DFT results

Task: estimate the PBE0-D3(BJ)/SMD//B3LYP-D4 with no outer waters and a literature proton hydration energy result for the reaction [Sc(OH)(H2O)5]²⁺ ⇌ [Sc(OH)2(H2O)4]⁺ + H⁺ in aqueous solution (remark: the same calculation in ωB97M-V/SMD missed its lab check; the method's mean absolute error on like measurements is 4.1 log units; a structure keeps a stray imaginary mode).
Answer: dissociation constant (pKa, 25 °C) 4.9

Q: What does ωB97M-V/SMD//B3LYP-D4 with 12 explicit outer waters plus a DLPNO-CCSD(T) correction found without them give for the formation of [TaOF(OH)4]²⁻(aq) and H⁺(aq) from [TaF(OH)5]⁻(aq) (remark: the same calculation in ωB97M-V/SMD missed its lab check; the method's mean absolute error on like measurements is 1.9 log units)?
A: The dissociation constant (pKa, 25 °C) is 4.0.

Q: What does ωB97M-V/C-PCM//B3LYP-D4 with no outer waters and a literature proton hydration energy give for the acid dissociation [ZrF(OH)(H2O)6]²⁺ ⇌ [ZrF(OH)2(H2O)4]⁺ + H2O + H⁺ in water (remark: the same calculation in ωB97M-V/SMD missed its lab check)?
A: The dissociation constant (pKa, 25 °C) is -8.0.

Task: estimate the DLPNO-CCSD(T)/CBS//B3LYP-D4 plus ωB97M-V/SMD solvation with no outer waters and a literature proton hydration energy result for H⁺ release from aqueous [Al(SO4)(H2O)5]⁺ to form dissolved [Al(SO4)(OH)(H2O)4] (ligand, in any protonation state: sulfate) (remark: the same calculation in ωB97M-V/SMD missed its lab check; the method's mean absolute error on like measurements is 4.4 log units).
Answer: dissociation constant (pKa, 25 °C) 1.8

Q: What does ωB97M-V/SMD//B3LYP-D4 with no outer waters and a literature proton hydration energy give for the aqueous equilibrium [Ce(C6H4O2)(H2O)7]⁺ ⇌ [Ce(C6H4O2)(OH)(H2O)4] + 2 H2O + H⁺ (ligand, in any protonation state: catecholate) (remark: this method missed its lab check; the method's mean absolute error on like measurements is 4.1 log units)?
A: The dissociation constant (pKa, 25 °C) is 10.3 and the standard reaction Gibbs energy at 25 °C is 58.7 kJ mol⁻¹.

Q: What does ωB97M-V/SMD//B3LYP-D4 with no outer waters and a literature proton hydration energy give for the solution equilibrium C3H4O4 ⇄ C3H3O4⁻ + H⁺ (solvent: water) (ligand, in any protonation state: malonate) (remark: this method missed its lab check; the method's mean absolute error on like measurements is 3.0 log units)?
A: The dissociation constant (pKa, 25 °C) is -0.2 and the standard reaction Gibbs energy at 25 °C is -1.3 kJ mol⁻¹.

Q: What does ωB97M-V/SMD//B3LYP-D4 with 12 explicit outer waters plus a DLPNO-CCSD(T) correction found without them give for C4H14N3⁺ = C4H13N3 + H⁺ in aqueous solution (ligand, in any protonation state: diethylenetriamine) (remark: the method's mean absolute error on like measurements is 1.0 log units)?
A: The dissociation constant (pKa, 25 °C) is 9.9.

Task: estimate the ωB97M-V/SMD//B3LYP-D4 with 12 explicit outer waters plus a DLPNO-CCSD(T) correction found without them result for the aqueous-phase deprotonation step [Ti(C2O4)(OH)2(H2O)2] → [Ti(C2O4)(OH)3(H2O)]⁻ + H⁺ (ligand, in any protonation state: oxalate) (remark: the same calculation in ωB97M-V/SMD missed its lab check; the method's mean absolute error on like measurements is 1.9 log units).
Answer: dissociation constant (pKa, 25 °C) 4.6

Task: estimate the ωB97M-V/C-PCM//B3LYP-D4 with no outer waters and a literature proton hydration energy result for the aqueous equilibrium [Sn(NH3)(H2O)5]²⁺ ⇌ [Sn(NH3)(OH)(H2O)3]⁺ + H2O + H⁺ (remark: the same calculation in ωB97M-V/SMD missed its lab check).
Answer: dissociation constant (pKa, 25 °C) -2.9

Q: What does LC-ωPBE-D3(BJ)/SMD//B3LYP-D4 with no outer waters and a literature proton hydration energy give for the aqueous equilibrium [In(OH)3(H2O)3] ⇌ [In(OH)4]⁻ + 2 H2O + H⁺ (remark: the same calculation in ωB97M-V/SMD missed its lab check; the method's mean absolute error on like measurements is 4.1 log units)?
A: The dissociation constant (pKa, 25 °C) is 6.7.

Q: What does LC-ωPBE-D3(BJ)/SMD//B3LYP-D4 with no outer waters and a literature proton hydration energy give for the formation of [Pt(OH)6]²⁻(aq) and H⁺(aq) from [Pt(OH)5(H2O)]⁻(aq) (remark: the same calculation in ωB97M-V/SMD missed its lab check; the method's mean absolute error on like measurements is 4.1 log units)?
A: The dissociation constant (pKa, 25 °C) is 10.1.

Q: What does ωB97M-V/SMD//B3LYP-D4 with 12 explicit outer waters give for the aqueous-phase deprotonation step [Zn(C6H6O7)(H2O)3] → [Zn(C6H5O7)(H2O)3]⁻ + H⁺ (ligand, in any protonation state: citrate) (remark: this method missed its lab check; the method's mean absolute error on like measurements is 1.6 log units)?
A: The dissociation constant (pKa, 25 °C) is 3.4 and the standard reaction Gibbs energy at 25 °C is 19.1 kJ mol⁻¹.